Task: estimate the DFT-r2SCAN result for WTiSi2 [Pmn21, no. 31] (-3.6% biaxial strain in the (010) plane).
Answer: cell length a 3.839 Å, b-axis length 6.263 Å, length of lattice vector c 4.641 Å, mass density 8.568 g cm⁻³, mean nearest-neighbor separation 2.431 Å and minimum first-shell distance around W 2.434 Å

In experiments on KNbO3 (Pm-3m), a = 4.02 Å (perovskite, cubic perovskite cell) and the density is 4.634 g/cm³ (cubic perovskite, calculated from crystal structure).
Task: estimate the DFT-r2SCAN result for cubic perovskite potassium niobium oxide.
Answer: cell length a 3.997 Å, mass density 4.682 g cm⁻³ and mean nearest-neighbor separation 2.164 Å